Calculated properties

At the PBEsol level, HfZr2Ni4Ge4 (space group Immm) shows a lowest zone-center optical phonon frequency (negative if imaginary) of 77.52 1/cm.